Relaxed structures from a DFT study of Ge on Y's site next to interstitial H in Y2O3 (Ia-3); on the Y site with 6 O at a mean 2.28 Å

They can include metastable forms, forms that only their symmetry keeps from distorting, and reference structures, such as a clean host or a free molecule. Many lattices were held, and may come from another functional. Learned potentials proposed many of the starting structures, and made any amorphous part.

A supercell with the defect (1 Ge, 1 H, 96 O and 63 Y atoms, charge +1, net moment 1 μB), relaxed in HSE06:
161
Lattice="0 -10.6089 -10.6089 -10.6089 10.6089 0 10.6089 0 -10.6089" pbc="T T T"
O 6.785 -6.677 -20.17
O 9.53 -9.123 -19.815
O 1.349 -1.058 -19.702
Y 7.606 -5.297 -18.564
Y -2.317 0.011 -18.543
Y 5.3 -2.641 -18.237
Y -0.009 2.66 -18.212
O 9.224 -6.335 -17.39
O 3.928 -4.258 -17.408
O 1.375 1.056 -17.408
O 6.348 -6.789 -17.289
O 1.044 -3.826 -17.287
O -1.044 -1.49 -17.281
O 6.788 -3.913 -16.958
O 3.809 -1.377 -16.992
O -1.498 1.386 -16.935
Y 7.955 -7.602 -15.911
Y 0.007 -5.311 -15.905
Y 5.304 -5.3 -15.921
Y 2.653 -2.998 -15.919
Y -2.636 -2.327 -15.916
Y 0.003 0 -15.91
Y 2.649 2.304 -15.917
O 3.826 -6.736 -14.852
O -1.481 -3.932 -14.867
O 9.124 -3.914 -14.854
O 1.494 -1.382 -14.871
O -3.864 1.379 -14.872
O -4.252 -1.506 -14.553
O 4.259 -3.825 -14.537
O 6.365 -1.492 -14.54
O 1.046 1.489 -14.533
O -1.047 3.824 -14.531
O 3.852 -9.751 -14.429
O 6.674 -6.36 -14.405
O 1.387 -4.265 -14.423
O -1.384 -1.048 -14.42
O 3.926 1.038 -14.434
Y 5.315 -7.94 -13.602
Y 0.005 -2.651 -13.608
Y -2.304 -5.302 -13.255
Y 3.002 -5.306 -13.262
Y -3.012 -0.008 -13.273
Y 2.307 0 -13.263
Y 7.61 0.001 -13.262
Y -2.301 5.306 -13.261
Y -5.285 -2.697 -12.952
Y -0.023 -7.945 -12.915
Y 5.306 -2.65 -12.92
Y -0.001 2.649 -12.917
O -6.805 -1.03 -12.356
O 1.389 -6.348 -12.084
O -3.926 -4.26 -12.102
O 6.684 -4.259 -12.101
O 3.928 -1.047 -12.102
O -1.392 1.038 -12.104
O 1.379 4.262 -12.107
O 4.278 -6.786 -11.98
O -1.054 -3.803 -11.985
O 1.044 -1.487 -11.99
O -4.27 1.491 -12.003
O 6.346 1.484 -11.991
O 4.258 3.823 -11.991
O -1.051 6.783 -11.993
H 1.864 -9.701 -11.913
O 3.816 -3.929 -11.655
O -3.879 -1.377 -11.666
O 6.803 -1.384 -11.656
O 1.485 1.382 -11.655
O -1.49 3.919 -11.653
O -1.492 -6.677 -11.646
O 1.339 -9.104 -11.337
Y -0.011 -5.286 -10.601
Y -2.663 -2.988 -10.605
Y -8.027 -2.313 -10.626
Y 2.653 -2.304 -10.613
Y -5.307 0.04 -10.612
Y 0 0.001 -10.615
Y 5.307 -0.003 -10.608
Y -2.647 2.302 -10.616
Y 7.946 2.311 -10.601
Y 2.653 2.997 -10.612
Y -5.282 5.318 -10.613
Y -0.001 5.295 -10.608
Y 5.296 5.311 -10.605
Y -2.66 7.596 -10.606
Y -0.112 10.524 -10.576
Y 2.689 -7.488 -10.533
O 1.486 -3.911 -9.554
O -1.498 -1.372 -9.56
O -6.797 1.412 -9.595
O 3.812 1.38 -9.56
O -3.812 3.913 -9.565
O 1.491 6.681 -9.563
O -1.546 9.205 -9.515
O -6.369 -1.468 -9.304
O 1.04 -6.749 -9.195
O -4.265 -3.806 -9.233
O 4.263 -1.497 -9.232
O -1.055 1.493 -9.222
O 1.046 3.811 -9.23
O -4.251 6.781 -9.231
O -1.388 -4.242 -9.115
O 1.38 -1.035 -9.124
O -3.939 1.02 -9.143
O 6.672 1.047 -9.108
O -6.669 4.296 -9.084
O 3.921 4.262 -9.123
O -1.377 6.334 -9.121
Y 0.003 -2.635 -8.299
Y -5.294 2.651 -8.3
Y 5.299 2.657 -8.3
Y -0.011 7.939 -8.28
Y -7.629 0.01 -7.979
Y 3.002 -0.005 -7.964
Y -2.986 5.288 -7.957
Y 2.308 5.304 -7.96
Y 2.288 -5.279 -7.929
Y -2.294 -0.002 -7.948
Y 0.004 2.653 -7.615
Y -5.295 7.936 -7.625
O -3.917 -1.045 -6.804
O 1.382 1.033 -6.784
O -1.37 4.248 -6.788
O -6.677 6.347 -6.779
O -3.922 9.539 -6.804
O 1.06 -3.781 -6.662
O -1.012 -1.464 -6.663
O -6.352 1.487 -6.7
O 4.264 1.483 -6.665
O -4.243 3.792 -6.686
O 3.824 -1.397 -6.365
O 1.499 3.918 -6.354
O -3.805 6.666 -6.357
O -1.464 1.375 -6.319
O -9.127 3.94 -6.33
Y -5.268 10.573 -5.365
Y -0.003 -5.287 -5.289
Y -2.634 -2.302 -5.302
Y -5.306 -0.002 -5.315
Y 0.003 0.067 -5.263
Y 2.621 2.308 -5.315
Y -2.647 2.997 -5.292
Y -5.288 5.275 -5.311
Y -7.895 7.582 -5.31
O -3.813 1.374 -4.265
O -6.794 3.918 -4.261
O 1.795 -1.274 -4.089
O 1.033 1.561 -3.932
O -1.051 3.82 -3.909
O -6.321 6.761 -3.938
O -1.323 -1.044 -3.804
O -3.92 4.252 -3.812
O -9.215 6.407 -3.808
Y -5.307 2.645 -2.999
Y 0.013 -2.641 -2.93
Ge 2.656 -0.185 -2.928
Y -7.608 5.299 -2.653
O -1.394 1.047 -1.488
O -9.673 9.052 -1.267
O -6.794 6.712 -1.061
